First-principles data

Al₄Nb₂Lu [I4/mmm, no. 139], +2% biaxial strain in the (001) plane / PBEsol / electronic DOS in a window of about ±0.2 eV centered on the Fermi energy 0.545 states/eV per atom / elastic strain energy 10.79 meV atom⁻¹ / average in-plane stress (tensile positive) 4.430 GPa
Al₆WTi [C2/m, no. 12], +1% uniaxial strain along [100], other dimensions held / LAK / electronic DOS in a window of about ±0.2 eV centered on the Fermi energy 0.182 states/eV per atom
ZnTi₄SiC₂ [P6̄m2, no. 187] / r²SCAN+SOC / electronic DOS in a window of about ±0.2 eV centered on the Fermi energy 0.433 states/eV per atom
PdCo₃Mn [Imm2, no. 44], -2.4% biaxial strain in the (010) plane / HSE06 / electronic DOS in a window of about ±0.2 eV centered on the Fermi energy 0.343 states/eV per atom / electron spin polarization in an energy window around E_F -34.42 % / maximum spin magnetic moment on a single atom 3.724 μ_B
VTlAgF₆ [F4̄3m, no. 216], -4.5% biaxial strain in the (111) plane / PBEsol (remark: doubtful: the average over energy may be far from the value at the Fermi level itself, and can even change the other way) / electronic DOS in a window of about ±0.2 eV centered on the Fermi energy 0.908 states/eV per atom
Al₅Ni₂Ti [Cm, no. 8] / optB88-vdW / electronic DOS in a window of about ±0.2 eV centered on the Fermi energy 0.462 states/eV per atom
RhIrW₆ [Pm3̄, no. 200] / HISS+SOC / electronic DOS in a window of about ±0.2 eV centered on the Fermi energy 0.641 states/eV per atom
Hf6NiPt [Pm-3], on the lattice of Nb6NiPt / PBEsol / electronic DOS in a window of about ±0.2 eV centered on the Fermi energy 0.972 states/eV per atom
SnCu [I4/mmm, no. 139] / r²SCAN+rVV10 / electronic DOS in a window of about ±0.2 eV centered on the Fermi energy 0.326 states/eV per atom / mean carrier speed at the Fermi energy 10.86 10⁵ m/s
GaCu₂Sc₂ [P4/mbm, no. 127] / LDA (remark: doubtful) / electronic DOS in a window of about ±0.2 eV centered on the Fermi energy 0.752 states/eV per atom
CaInSn [P63/mmc] / r²SCAN+SOC (remark: doubtful) / electronic DOS in a window of about ±0.2 eV centered on the Fermi energy 0.316 states/eV per atom
GaPt₂Mg₄Ge [P6̄m2, no. 187] / mBEEF / electronic DOS in a window of about ±0.2 eV centered on the Fermi energy 0.158 states/eV per atom
NiWP [P6̄2m, no. 189], -1.2% uniaxial strain along [0001] / HSE06 / electronic DOS in a window of about ±0.2 eV centered on the Fermi energy 0.565 states/eV per atom
U₂N₂Te [I4/mmm, no. 139], +1.8% shear strain between [100] and [001] / LDA / electronic DOS in a window of about ±0.2 eV centered on the Fermi energy 1.699 states/eV per atom / electron spin polarization in an energy window around E_F 94.23 % / maximum spin magnetic moment on a single atom 1.453 μ_B
CoRhScGe [F4̄3m, no. 216], at 15 GPa / LDA / electronic DOS in a window of about ±0.2 eV centered on the Fermi energy 0.713 states/eV per atom / mean carrier speed at the Fermi energy 2.900 10⁵ m/s / electron spin polarization in an energy window around E_F 14.16 % / maximum spin magnetic moment on a single atom 0.490 μ_B
TaCoAg2Al4 [P4/mmm] / r²SCAN / electronic DOS in a window of about ±0.2 eV centered on the Fermi energy 0.331 states/eV per atom / electron spin polarization in an energy window around E_F -39.74 % / maximum spin magnetic moment on a single atom 1.673 μ_B
ZrTiVS6 [Cm] / r²SCAN / electronic DOS in a window of about ±0.2 eV centered on the Fermi energy 0.205 states/eV per atom / electron spin polarization in an energy window around E_F 90.32 % / maximum spin magnetic moment on a single atom 1.070 μ_B
Cu₇Ag₂ [P3̄1m, no. 162] / PBEsol+SOC / electronic DOS in a window of about ±0.2 eV centered on the Fermi energy 0.288 states/eV per atom
GaCr₄Mo [F4̄3m, no. 216] / r²SCAN+rVV10 / electronic DOS in a window of about ±0.2 eV centered on the Fermi energy 0.559 states/eV per atom
PdHf₅ [Cmmm, no. 65], +1% uniaxial strain along [100] / PBEsol / electronic DOS in a window of about ±0.2 eV centered on the Fermi energy 1.204 states/eV per atom / elastic strain energy 0.637 meV atom⁻¹ / longitudinal stress in uniaxial tension (+) or compression (−) 1.108 GPa
AuCuK₂F₆ [I4/mmm, no. 139] / r²SCAN / electronic DOS in a window of about ±0.2 eV centered on the Fermi energy 0.186 states/eV per atom
VZrS₄ [P3̄m1, no. 164] / LDA / electronic DOS in a window of about ±0.2 eV centered on the Fermi energy 0.355 states/eV per atom / electron spin polarization in an energy window around E_F 39.73 % / maximum spin magnetic moment on a single atom 0.835 μ_B / magneto-crystalline anisotropy energy per atom (positive values indicate an easy axis) -0.003 meV atom⁻¹ / magnetocrystalline anisotropy energy per unit volume (positive values favor an easy axis) -0.022 MJ/m³ / orbital moment m_orb of the most strongly magnetic element -0.008 μ_B
ordered In₀.₇₅Al₀.₂₅P [R3̄m, no. 166], +3% uniaxial strain along [0001], other dimensions held / PBEsol (remark: doubtful) / electronic DOS in a window of about ±0.2 eV centered on the Fermi energy 0.498 states/eV per atom
WAs [Pnma, no. 62], +3% biaxial strain in the (001) plane / OFR2 / electronic DOS in a window of about ±0.2 eV centered on the Fermi energy 0.446 states/eV per atom
TiCo3Al2 [P4/mmm] / BLYP / electronic DOS in a window of about ±0.2 eV centered on the Fermi energy 0.584 states/eV per atom / electron spin polarization in an energy window around E_F 17.16 % / maximum spin magnetic moment on a single atom 0.369 μ_B
NbSSe [R3m, no. 160] / HSE06+D3(BJ) / electronic DOS in a window of about ±0.2 eV centered on the Fermi energy 0.701 states/eV per atom
Cu₂Y₂Zn [P4/mbm, no. 127] / r²SCAN-L (remark: doubtful) / electronic DOS in a window of about ±0.2 eV centered on the Fermi energy 0.831 states/eV per atom
delta-HfN / HSE06 / electronic DOS in a window of about ±0.2 eV centered on the Fermi energy 0.265 states/eV per atom / mean carrier speed at the Fermi energy 12.40 10⁵ m/s / shear modulus (VRH average) 169.0 GPa / aggregate Young's modulus Y (VRH) 423.8 GPa / elastic stiffness coefficient c11 618.8 GPa / elastic stiffness coefficient c12 121.2 GPa; vs expt.: shear modulus = 202 GPa (cubic), Young's modulus = 411 GPa (rock salt), C11 = 679 GPa (rock salt), C12 = 119 GPa (rock salt)
PtCdBa [P4/nmm, no. 129], -1.2% biaxial strain in the (001) plane / OFR2 / electronic DOS in a window of about ±0.2 eV centered on the Fermi energy 0.318 states/eV per atom
MoAs2 [C2/m], +1.2% biaxial strain in the (001) plane / HSE06 / electronic DOS in a window of about ±0.2 eV centered on the Fermi energy 0.231 states/eV per atom
Sn₄PdAu [I4̄m2, no. 119] / r²SCAN / electronic DOS in a window of about ±0.2 eV centered on the Fermi energy 0.421 states/eV per atom
PdPtGe₂ [Pmn2₁, no. 31], -0.75% biaxial strain in the (001) plane / rev-vdW-DF2 / electronic DOS in a window of about ±0.2 eV centered on the Fermi energy 0.278 states/eV per atom